First-principles data

A C–Hf defect pair (C_N–Hf_Al) in wurtzite AlN (space group P63mc) (charge +1, spin 1/2, about C3v symmetry, nucleus: N with 4 Al at 1.90 to 1.95 Å, 5.09 Å from the atom with the most spin) was studied in HSE, where its ¹⁴N isotropic hyperfine coupling constant equals 0.47 MHz, its dipolar hyperfine coupling T of ¹⁴N (A∥ = A_iso + 2T) equals 0.47 MHz, its ¹⁴N NQCC equals 0.49 MHz, its η_EFG equals 0.00, its ∫(ρ↑ − ρ↓) dV over the atom's Voronoi cell equals 0.008 electrons and its p contribution to the site's PAW-sphere spin magnetisation equals 0.006 electrons.

Within HSE, antisite B on the N sublattice (B_N) in c-BN (charge -1, spin 1/2, about C3v symmetry, nucleus: N with 4 B at 1.55 to 1.57 Å, 2.64 Å from the atom with the most spin, mean of 3 alike) is found to have a ¹⁴N isotropic hyperfine coupling constant of 4.95 MHz, a dipolar hyperfine coupling T of ¹⁴N (A∥ = A_iso + 2T) of 1.81 MHz, a ¹⁴N NQCC of 0.27 MHz, a η_EFG of 0.36, a ∫(ρ↑ − ρ↓) dV over the atom's Voronoi cell of 0.025 electrons and a PAW-sphere s spin population of the atom of 0.002 electrons.

Within r²SCAN on HSE06 geometries, a N–O defect pair (N_O–O_N) in sinoite (Si2N2O) (charge -1, spin 1/2, about C1 symmetry, nucleus: N with 3 Si at 1.72 to 1.75 Å, 1.75 Å from the atom with the most spin, the lower in isotropic coupling's size of 2 such) (remark: this charge is never the stable one; in a test radical the isotropic part was over 25% off the all-electron value) is found to have a ¹⁴N isotropic hyperfine coupling constant of 26.2 MHz and a dipolar hyperfine coupling T of ¹⁴N (A∥ = A_iso + 2T) of 2.86 MHz.

Within r²SCAN on HSE06 geometries, Pb on the Ga site (Pb_Ga) in wurtzite GaN (space group P63mc) (charge 0, spin 1/2, about C3v symmetry, nucleus: N with 3 Ga at 1.92 to 1.93 Å and 1 Pb at 2.23 Å, 3.66 Å from the atom with the most spin, mean of 3 alike) (remark: in a test radical the isotropic part was over 25% off the all-electron value) is found to have a ¹⁴N isotropic hyperfine coupling constant of 53.6 MHz and a dipolar hyperfine coupling T of ¹⁴N (A∥ = A_iso + 2T) of 8.44 MHz.

Within HSE, a N–vacancy defect pair (N_O–V_Al) in theta-Al2O3 (charge -3, spin 1/2, on the Al site with 4 O at a mean 1.77 Å and the O site with 3 Al at a mean 1.83 Å, about Cs symmetry, nucleus: N with 2 Al at 1.92 Å, part of the defect and with the most spin) is found to have a ¹⁴N isotropic hyperfine coupling constant of 34.5 MHz, a dipolar hyperfine coupling T of ¹⁴N (A∥ = A_iso + 2T) of 40.2 MHz, a ¹⁴N NQCC of 5.17 MHz, a η_EFG of 0.19, a ∫(ρ↑ − ρ↓) dV over the atom's Voronoi cell of 0.899 electrons and a PAW-sphere s spin population of the atom of 0.024 electrons.

Pd on the Si site (Pd_Si) in β-Si3N4 (charge -2, spin 1, about Cs symmetry, nucleus: N with 2 Si at 1.66 Å and 1 Pd at 2.05 Å, 2.05 Å from the atom with the most spin) was studied in HSE, where its ¹⁴N isotropic hyperfine coupling constant equals 22.1 MHz, its dipolar hyperfine coupling T of ¹⁴N (A∥ = A_iso + 2T) equals 3.07 MHz, its ¹⁴N NQCC equals -2.00 MHz, its η_EFG equals 0.15, its ∫(ρ↑ − ρ↓) dV over the atom's Voronoi cell equals 0.164 electrons and its PAW-sphere s spin population of the atom equals 0.016 electrons.